Simulation summary

Formula; Symmetry; Theory; Magnetization M [μB/atom]
trigonal LiZnMnF6 (lithium zinc manganese fluoride); P321; r²SCAN; 0.45